Simulation summary

r²SCAN shifted to the HSE06 gap run on Ca5Mo2N7 in P-1 finished: refractive index at 589 nm at 30° to the c axis = 2.47, real part of the refractive index at 589 nm with the electric field 35° off the a axis = 2.54, principal refractive index at 589 nm (34° from b) = 2.75
DFT-HSE06 run on Y8Ge3CTe4 in R-3m, no. 166 finished: calculated Eg = 0.0 eV
DFT-r2SCAN run on LiMgAl3H12 in P21/c finished: energy separation between the two highest valence bands = 0.00 eV
DFT-r2SCAN run on GaY2S in Cmcm, no. 63 finished: spectral width of the hyperbolic regime = 0.00 eV, absorptive part ε2 of the interband dielectric function averaged from 800 to 2500 nm = 26
DFT-HSE06 run on Tl3Ce2YS6 in C2/m finished: calculated Eg = 2.4 eV
DFT-r2SCAN run on Y5Mg4Al in P4/mmm finished: spectral width of the hyperbolic regime = 0.00 eV, absorptive part ε2 of the interband dielectric function averaged from 800 to 2500 nm = 25
r²SCAN shifted to the HSE06 gap run on HgGaAlS4 in I-4 finished: long-wavelength index of refraction = 2.36, ion-clamped dielectric constant = 5.59, refractive index n (λ = 589 nm) = 2.50, birefringence Δn at long wavelengths = 0.039, birefringence at 589 nm = 0.049, constringence = 12
DFT-r2SCAN run on half-Heusler PtLuSb finished: closest Lu–Pt contact distance = 2.81 Å, closest Pt–Sb contact distance = 2.81 Å
DFT-r2SCAN run on CdPdEu in Pnma, no. 62 finished: Vzz at the Eu nucleus = 5.94 ×10²¹ V/m², (Vxx − Vyy)/Vzz at the Eu site = 0.44, Eu NQCC (absolute value) = 130 MHz, highest nuclear quadrupole resonance frequency of europium = 37.6 MHz, Vzz at the Pd nucleus = -7.34 ×10²¹ V/m², (Vxx − Vyy)/Vzz at the Pd site = 0.82
DFT-r2SCAN run on Pt12FeMn3 in P4/mmm, no. 123 finished: V/N = 15 Å³ per atom
DFT-r2SCAN run on ZnGaSn2 in P4/mmm finished: density of electronic states at εF = 0.43 per eV per atom
r²SCAN+rVV10 shifted to the HSE06 gap run on PuCs2I6 in Fm-3m, no. 225 finished: absorption coefficient at 589 nm from direct transitions = 13 per μm, photovoltaic efficiency limit of a 0.5 μm film from direct optical transitions = 29.2 %
r²SCAN+rVV10 run on PuEr3Rb3S8 in R-3m, no. 166 finished: total magnetization excluding 4f moments = 4 μB per formula unit, non-4f contribution to the magnetisation = 0.11 T
r²SCAN+rVV10 run on AuNaK4P2 in P63/mmc, no. 194 finished: calculated Eg = 0.9 eV
r²SCAN+rVV10 run on TiLi3NaSe4 in P-43m, no. 215 finished: E_form = -1.3 eV/atom
DFT-r2SCAN run on K2Hg7 in P-3m1 finished: optical absorption per unit volume of a small spherical particle in water between 400 and 700 nm = 18 μm²/μm³, optical absorption per unit volume of a small spherical particle in water between 700 and 1350 nm = 10 μm²/μm³
DFT-r2SCAN run on TlHP2O7 in P21/c, no. 14 finished: Vzz at the Tl nucleus = 7.48 ×10²¹ V/m², (Vxx − Vyy)/Vzz at the Tl site = 0.19, Vzz at the H nucleus = 3.42 ×10²¹ V/m², (Vxx − Vyy)/Vzz at the H site = 0.09, H NQCC (absolute value) = 0.236 MHz, highest nuclear quadrupole resonance frequency of hydrogen = 0.182 MHz
r²SCAN+rVV10 run on PdGeTe3 in C2/m, no. 12 finished: single-crystal elastic constant C44 = 22.9 GPa, single-crystal elastic constant C55 = 7.7 GPa, single-crystal elastic constant C66 = 9.8 GPa, single-crystal elastic constant C15 = 2.0 GPa, single-crystal elastic constant C25 = -0.4 GPa, single-crystal elastic constant C35 = 0.1 GPa
DFT-HSE06 run on Hg6Si2O7 in C2/m, no. 12 finished: calculated Eg (direct) = 2.76 eV, calculated band-gap energy (incl. SOC) = 2.38 eV, calculated direct band gap with SOC = 2.77 eV
DFT-r2SCAN run on Au3CuBa2As4 in P-4m2, no. 115 finished: V/N = 23 Å³ per atom
DFT-r2SCAN run on Ti3Ge2 in P4/mbm, no. 127 finished: Vzz at the Ge nucleus = 6.10 ×10²¹ V/m², (Vxx − Vyy)/Vzz at the Ge site = 0.73, Ge NQCC (absolute value) = 28.9 MHz, highest nuclear quadrupole resonance frequency of germanium = 4.61 MHz
DFT-r2SCAN run on γ-calcium sulphate in P6422, no. 181 finished: average volume of calcium atoms by Bader partitioning = 12.0 Å³, average volume of sulfur atoms by Bader partitioning = 3.5 Å³, average volume of oxygen atoms by Bader partitioning = 15.9 Å³
r²SCAN+rVV10 run on C16H16N2O2Pd in P21/c, no. 14 finished: C 2p PDOS per atom integrated over occupied states = 2.7, centroid of the occupied C 2p PDOS (E_VBM = 0) = -5.64 eV, O 2p PDOS per atom integrated over occupied states = 4.7, centroid of the occupied O 2p PDOS (E_VBM = 0) = -4.79 eV
DFT-r2SCAN run on InIr2B2 in I4/mmm, no. 139 finished: absorptive part ε2 of the interband dielectric function averaged from 800 to 2500 nm = 18